[r2SCAN + T-matrix and Boltzmann transport] 3C-silicon carbide, interstitial N, q = +1, S = 2/2, without phonon–carrier scattering, n_def = 1×10²⁰ cm⁻³ (remark: this method missed its lab check on dopants that give free carriers; the defect's scattering is probably a little low; leaves out scattering by the defect's spin or reorientation; may not be converged in the phonon mesh): phonon thermal conductivity at 200 K = 418 W/(m K), phonon thermal conductivity at 400 K = 210 W/(m K), phonon thermal conductivity at 600 K = 144 W/(m K)